Computed values

We ran r2SCAN ΔSCF on r2SCAN+rVV10 geometries on a surface Ru atom (bonded to H, 6 Al and 4 Ru, and to Si of the adsorbate; 0.1 Å above the adsorbate-free surface's top heavy atom; one of 2 alike) beside reacted SiH3(NiPr2) (split into C6H15NSi (on Al and Ru) and 2 × H (on Ru)) on pristine RuAl (110) facet (adsorbed at a surface density of 1.00 × 10¹⁴ per cm²) (remark: its lab check passed, but had no case like this; other products may be lower) and found that its Ru 3d5/2 binding energy shift relative to the substrate peak is 0.28 eV, its Ru 3d5/2 core-level shift excluding final-state screening, relative to the same line of the substrate is 0.23 eV and its final-state contribution to the Ru 3d5/2 core-level shift relative to the substrate peak is 0.05 eV.